Q: What does PBEsol give for Ba2Ag2Cd2S5 (C2/m)?
A: The bulk modulus is 46 GPa.

Task: estimate the PBEsol result for LiMgBi (P63mc).
Answer: bulk modulus 30 GPa

Q: What does MACE-MPA-0 (machine-learned potential) give for Nb3CN2 (Amm2)?
A: The bulk modulus is 273 GPa.

Task: estimate the PET-MAD-S 1.6 (machine-learned potential) result for Hf6Se5S (P-62m).
Answer: bulk modulus 132 GPa

Task: estimate the PET-OMat-S (machine-learned potential) result for Hf2NiAl (Pmm2).
Answer: bulk modulus 112 GPa

Task: estimate the PBEsol result for Ca2TiO4 (Pbam).
Answer: bulk modulus 140 GPa

Q: What does PBEsol give for Sc4N2SbTe (P-6m2)?
A: The bulk modulus is 119 GPa.

Task: estimate the PET-OMat-S (machine-learned potential) result for Ti2Ni5Pd (I4/mmm).
Answer: bulk modulus 190 GPa

Q: What does GAM give for Co2AlSi3 (Pn-3m)?
A: The bulk modulus is 191 GPa.

Q: What does PBEsol give for Ru2PdSi2 (P4/mbm)?
A: The bulk modulus is 244 GPa.

Task: estimate the vdW-DF2 result for CsK2I3 (P-3m1).
Answer: bulk modulus 12 GPa

Q: What does PBEsol give for MgBiSe2Br (C2/m)?
A: The bulk modulus is 35 GPa.